DFT results

Compound & System & Functional & Remark & E_FS relative to neutral site + NH3(g) [eV] \\
\hline
ordinary germanium-germanium bond near the boundary between nitridated GeO2 and the Ge(001) surface & 1.1 Å into the Ge from interface 2, total charge 0, reaction: among the atoms of Ge-Ge + NH3, a step that breaks Ge-N, Ge-Ge and N-H and forms Ge-H, Ge-H, Ge-O and Ge-N & HISS & one path at one site in one model; an end point may not be fully relaxed; not checked against measurements & 1.71 \\